According to LAK on r2SCAN geometries, an O atom (bonded to 2 In and 1 Zn; to 3 In and 1 Zn without the defect; 2.35 Å from the defect) at an O vacancy (charge +2; the missing O was bonded to 2 In and 2 Zn; nearest metals In at 2.0 Å, Zn at 2.2 Å, Zn at 2.3 Å, Ga at 3.4 Å and Ga at 3.8 Å) in amorphous InGaZnO4 of low density (5.24 g/cm³) (remark: such values missed their lab check; a learned potential made the glass; includes a lasting rearrangement of the glass) has a ¹⁷O NMR quadrupolar coupling parameter C_Q of 3.38 MHz.